Calculated properties

crystal, symmetry, theory, remark, magnetic moment per atom [Bohr magnetons per atom], experimental value
CuCoFeO4 (copper cobalt iron oxide), Imma, r2SCAN+U, -, 0.56, -
Hf3Se2S4, P3m1, r2SCAN+rVV10, -, 0.00, -
As4Te3, R-3m, r2SCAN+rVV10, -, 0.00, -
CaLa3Mn3I (calcium lanthanum manganese iodide), R-3m, DFT (PBE), -, 1.22, -
α-titanium, -, DFT (PBE), -, 0.00, -
Rb2CrF4 (rubidium chromium fluoride), P2_1/c, r2SCAN+U, the magnetic order is undecided, 0.57, -
Ag2RuVO6 (silver ruthenium vanadium oxide), R-3, r2SCAN+U, -, 0.00, -
BaB2O3F2, P321, r2SCAN meta-GGA, -, 0.00, -
Si3O7H2, C2/c, r2SCAN+rVV10, -, 0.00, -
Ga2AgTe3I, Cm, r2SCAN meta-GGA, -, 0.00, -
MgCdS2 (magnesium cadmium sulfide), F-43m, r2SCAN+rVV10, -, 0.00, -
L10 NiCo, -, DFT (PBE), -, 1.20, "NiCo (Fm-3m): saturation moment per atom = 1.2 μB (extrapolated to 0 K and infinite field, magnetic induction)"
Na2PtO3 (sodium platinum oxide), C2/c, DFT (PBE), -, 0.00, -
Tl2Cr2O7, I41/a, r2SCAN+U, the magnetic order is undecided, 0.36, -
ZrTaCoB6 (zirconium tantalum cobalt boride), Pmma, r2SCAN meta-GGA, -, 0.00, -
Be2B2O5, I-42m, r2SCAN meta-GGA, -, 0.00, -